First-principles data

compound; system; theory; remark; vacancy-hop activation energy relative to Zr self-diffusion (migration barrier difference minus binding energy) [eV]
Sb-for-Zr substitution in amorphous Ni₅₀Zr₅₀; arithmetic mean over sites; PBEsol on r2SCAN geometries; "the same calculation in r2SCAN missed its lab check; a learned potential made the glass; only 2 sites gave a value; sites were chosen for an easy hop of the host's atom"; 0.10
Re-for-Zr substitution in amorphous Ni₅₀Zr₅₀; arithmetic mean over sites; PBEsol on r2SCAN geometries; "the same calculation in r2SCAN missed its lab check; a learned potential made the glass; some hops differ from the host atom's; only 1 site gave a value; sites were chosen for an easy hop of the host's atom"; 0.99